First-principles data

tetragonal LaY2MgN (lanthanum yttrium magnesium nitride) in No. 123; DFT (r2SCAN); EFG Vzz (La): -22.3 ×10²¹ V/m²; asymmetry parameter of the electric field gradient at La: 0.00; magnitude of the La quadrupole coupling constant: 111 MHz; highest NQR transition frequency for La: 23.8 MHz; EFG Vzz (Y): -15.7 ×10²¹ V/m²; asymmetry parameter of the electric field gradient at Y: 0.23